Computed values

* (101)-oriented alpha-cristobalite SiO₂ with a silanol number of 4.9 OH/nm2 (all single silanols), reaction O-H* + Nb(OEt)5 → O-Nb(OEt)4* + EtOH (first ligand exchange), lateral cell size 1.63 nm²: RPBE//r2SCAN+rVV10 (remark: r2SCAN+rVV10 missed its lab check on barriers) ΔE‡, largest minimum-to-saddle rise 0.13 eV, ΔE_TS (vs. separated reactants) 0.50 eV, E_a,rev, largest minimum-to-saddle rise 0.48 eV, effective activation barrier E_eff (maximum height of any state above any preceding state, desorption included) 0.50 eV